Q: What does HSE06 give for BaIr(11-20) [P6₃/mmc] (10.9 Å slab)?
A: The calculated E_gap is 0.00 eV.

Q: What does HISS give for ZrCu₃(10-10) [P6₃/mmc] (9.7 Å slab)?
A: The calculated E_gap is 0.00 eV.

Q: What does HSE06 give for RbMnVCl₆(11-20) [P312] (9.5 Å slab) (remark: doubtful: the cells may differ in a second way, such as a distortion that only some of them made, so their differences needn't come from the stated change)?
A: The calculated E_gap is 2.33 eV.

Task: estimate the HSE06 result for Ca₃Au₄Ge₂ [C2/m].
Answer: calculated E_gap 0.00 eV

Q: What does HSE06+D3 give for Ag₂TeI₆ [R-3]?
A: The calculated E_gap is 2.32 eV.

Task: estimate the HSEsol+SOC result for YTaGe(100) [P4/nmm] (4.0 Å slab).
Answer: calculated E_gap 0.00 eV

Q: What does r2SCAN give for HfZrIrGa3 [R3m]?
A: The calculated E_gap is 0.00 eV.

Task: estimate the HISS result for NbMoCr2C2 [P4mm].
Answer: calculated E_gap 0.00 eV

Task: estimate the HSE06 result for CSi2Ge [Pmn21].
Answer: calculated E_gap 0.00 eV

Task: estimate the GW (G₀W₀@r2SCAN) result for Cd₂Zn₄STe₅ [Cm].
Answer: calculated E_gap 1.81 eV

Q: What does OFR2 give for CrRu2 [Pnma]?
A: The calculated E_gap is 0.00 eV.

Q: What does HSEsol give for an isolated sheet of SnPS₃ [R-3] (2 monolayers)?
A: The calculated E_gap is 2.17 eV.

Q: What does HSEsol give for Ag₂CuInS₄(100) [I-4] (5.6 Å slab)?
A: The calculated E_gap is 1.67 eV.

Task: estimate the HSE06 result for Zr₂Ni₂GaSb [I-42d].
Answer: calculated E_gap 0.71 eV

Task: estimate the HSE06 result for the (100) surface of BeZn2SSe2 [Imm2] (3.8 Å film).
Answer: calculated E_gap 3.81 eV

Task: estimate the HISS+SOC result for a (100) film of KLiS (about 13 Å thick, with Rb for the outermost K).
Answer: calculated E_gap 3.61 eV

Q: What does DD-PBE0 give for cesium dichlorobromide (CsBrCl₂) [P6₃/mmc]?
A: The calculated E_gap is 6.28 eV.

Task: estimate the HSE12s result for NbMo₆(10-10) [R-3] (10.2 Å slab).
Answer: calculated E_gap 0.00 eV

Task: estimate the HSE06 result for MgGa₂(0001) [P6₃/mmc] (10.2 Å slab).
Answer: calculated E_gap 0.00 eV

Q: What does LDA give for WSnS₂Te₂ [Cm]?
A: The calculated E_gap is 0.00 eV.

Task: estimate the r2SCANh result for InAl4Sb5 [Imm2].
Answer: calculated E_gap 1.77 eV

Task: estimate the PBEsol result for a (100) thin film of Mg₂Zn₂Al (around 13 Å in thickness, indices relative to the ordered structure's axes, outermost Mg exchanged for In).
Answer: calculated E_gap 0.00 eV

Task: estimate the HSE06 result for the (100) surface of Ba2Mg6In [C2/m] (5.3 Å film).
Answer: calculated E_gap 0.00 eV

Task: estimate the PBEsol result for Sc₂HfPd₃Ge₃(110) [Amm2] (7.3 Å slab).
Answer: calculated E_gap 0.00 eV